DFT results

[r²SCAN+rVV10] K2CrSb2S6 [C2/m]: formation enthalpy = -0.82 eV atom⁻¹
[r²SCAN+rVV10] Sr3Rh [Cmcm]: interband part of Im ε(ω) at a photon energy of 0.5 eV = 35, interband part of Im ε(ω) at a photon energy of 0.75 eV = 32, interband part of Im ε(ω) at a photon energy of 1 eV = 23, interband part of Im ε(ω) at a photon energy of 1.25 eV = 17, interband part of Im ε(ω) at a photon energy of 1.5 eV = 17, interband part of Im ε(ω) at a photon energy of 2 eV = 11
[r²SCAN+rVV10] La2Sr4Sb3O2 [I4/mmm]: formation enthalpy = -1.98 eV atom⁻¹
[r²SCAN shifted to the HSE06 gap] Hf3SiO8 [P-43m]: E_onset (direct absorption, α = 10/μm) = 7.23 eV, direct absorption coefficient at 589 nm = 0.00 per μm, ideal PCE at 0.5 μm absorber thickness (direct transitions only) = 0.0 %
[r²SCAN+rVV10] NpPbCsTe3 [P21/m]: saturation magnetization = 0.18 T
[r²SCAN shifted to the HSE06 gap] CsCrUO6(OH)·H2O [P21/c]: E_onset (direct absorption, α = 1/μm) = 3.90 eV, computed onset–gap separation (E_onset − E_gap) = 0.01 eV, E_onset (direct absorption, α = 10/μm) = 4.15 eV, direct absorption coefficient at 589 nm = 0.00 per μm, ideal PCE at 0.5 μm absorber thickness (direct transitions only) = 0.1 %
[r²SCAN+rVV10] Ba2GaSbAs [P21/m], 121Sb Mössbauer spectrum: Sb isomer shift relative to InSb = 0.17 mm/s, electric quadrupole interaction parameter eQV_zz for antimony = 8.53 mm/s, EFG Vzz (Sb) = -19.5 ×10²¹ V/m², EFG asymmetry (Sb) = 0.95
[r2SCAN meta-GGA] Cr2BaH6 [Cmmm]: dNN(Cr–H) = 1.79 Å, dNN(Ba–H) = 2.80 Å
[r2SCAN meta-GGA] Pd3NiTiZr2As4 [Pm]: size of the Ni NMR quadrupolar coupling CQ = 4.72 MHz, highest Ni NQR frequency = 2.36 MHz
[r2SCAN meta-GGA] Hg2PbF8 [I-42m]: formation enthalpy = -1.81 eV atom⁻¹
[r2SCAN meta-GGA] CoFeSc4 [P4/mmm]: computed Eg = 0.00 eV
[r2SCAN meta-GGA] SnRuY4 [C2/c]: formation enthalpy = -0.51 eV atom⁻¹
[r2SCAN meta-GGA] Ag2La4N [C2/m]: compression modulus = 54 GPa
[r2SCAN meta-GGA] AlZnAgLa [F-43m]: dNN(Ag–Al) = 3.02 Å, dNN(La–Ag) = 3.02 Å, dNN(La–Zn) = 3.02 Å
[r²SCAN+rVV10] Bi3AsTe6 [R3m]: conduction-band effective mass parallel to the ab plane = 0.25 mₑ, electron mass parallel to the c-axis = 1.3 mₑ
[r2SCAN meta-GGA] PuPdGa [P63/mmc]: magnetization M = 0.00 Bohr magnetons per atom
[r²SCAN+SOC] MnRb3Br5 [I4/mcm]: magnetocrystalline anisotropy coefficient = -0.036 MJ/m³, magnetocrystalline energy = -0.069 meV per magnetic atom
[r2SCAN meta-GGA] InZrHf2 [I4/mmm]: interband part of Im ε(ω) at a photon energy of 3 eV = 12, interband part of Im ε(ω) at a photon energy of 5 eV = 8.2
[r2SCAN meta-GGA] Zn2NiSc8 [C2/m]: formation enthalpy = -0.21 eV atom⁻¹
[r2SCAN meta-GGA] Ni14FeTa [P4/mmm]: EFG Vzz (Ta) = -4.62 ×10²¹ V/m², EFG asymmetry (Ta) = 0.00, size of the Ta NMR quadrupolar coupling CQ = 354 MHz, highest Ta NQR frequency = 76.0 MHz, EFG Vzz (Fe) = -0.82 ×10²¹ V/m², EFG asymmetry (Fe) = 0.00
[r2SCAN meta-GGA] MgHf2In5 [Pbam]: EFG Vzz (Mg) = 1.12 ×10²¹ V/m², EFG asymmetry (Mg) = 0.28, size of the Mg NMR quadrupolar coupling CQ = 5.39 MHz, highest Mg NQR frequency = 1.59 MHz, EFG Vzz (Hf) = 1.04 ×10²¹ V/m², EFG asymmetry (Hf) = 0.49
[r²SCAN+rVV10 shifted to the HSE06 gap] C7H8BNO2 [P212121]: refractive index na at 589 nm = 1.70, refractive index n along [010] at λ = 589 nm = 1.79, RI at 589 nm (along c) = 1.67
[r²SCAN+U] Mo4La5O16 [P1]: band gap pressure coefficient = -13.8 meV/GPa, computed ∂Eg/∂(ln V) = 1.87 eV, computed hydrostatic deformation potential of the lowest direct gap (dE/d ln V) = 1.26 eV, d ln M/d ln V = 1.41, bulk modulus under hydrostatic loading = 136 GPa
[r²SCAN+rVV10] C10H12N2NiO6S2 [P-1]: C44 = 8.7 GPa, C55 = 25.9 GPa, C66 = 8.1 GPa, C14 = 0.9 GPa, C15 = -4.1 GPa, C16 = -2.0 GPa
[r²SCAN+rVV10] PdCo3Se8 [C2/m]: real part of the relative permittivity at 633 nm = 0.72, imaginary permittivity ε″ at 633 nm = 18
[r²SCAN+rVV10] Zr3K2Cl9 [C2/m]: EFG Vzz (K) = 1.24 ×10²¹ V/m², EFG asymmetry (K) = 0.76, size of the K NMR quadrupolar coupling CQ = 1.80 MHz, highest K NQR frequency = 0.983 MHz
[r2SCAN meta-GGA] Ir4CaGe2 [P42/mnm]: C11 = 256 GPa, C12 = 179 GPa, C13 = 139 GPa, C33 = 365 GPa, C44 = 71.3 GPa, C66 = 135 GPa
[r2SCAN meta-GGA] LuSeO3F [P21/m]: EFG Vzz (Lu) = 2.68 ×10²¹ V/m², EFG asymmetry (Lu) = 0.51, size of the Lu NMR quadrupolar coupling CQ = 226 MHz, highest Lu NQR frequency = 47.1 MHz, EFG Vzz (Se) = -35.4 ×10²¹ V/m², EFG asymmetry (Se) = 0.16
[r2SCAN meta-GGA] Pd8Y [I4/mmm]: unscreened free-electron (Drude) plasma energy = 4.73 eV, lowest unscreened intraband plasma energy over electric-field directions = 4.67 eV, first (lowest) plasmon energy = 8.70 eV, plasmonic quality factor −ε1/ε2 at 633 nm = 0.48, αs (opaque sample) = 36 %, visible transmittance T_vis at a film thickness of 10 nm = 29 %
[r²SCAN+rVV10 shifted to the HSE06 gap] Ga2GeTe4 [I-4]: long-wavelength index of refraction = 3.35, ε∞ = 11.2, refractive index at a wavelength of 589 nm = 3.21, static electronic birefringence = 0.304, birefringence value (Δn) at λ = 589 nm = 0.275, E_onset (direct absorption, α = 1/μm) = 1.62 eV
[r²SCAN+rVV10] trigonal diindium trisulfide: C11 = 120 GPa, C12 = 44.5 GPa, C13 = 16.1 GPa, C33 = 39.3 GPa, C44 = 11.0 GPa, C14 = 4.8 GPa
[r2SCAN meta-GGA] Fe2MnCrN [P4/mmm]: average interband contribution to Im(ε) in the 800–2500 nm range = 21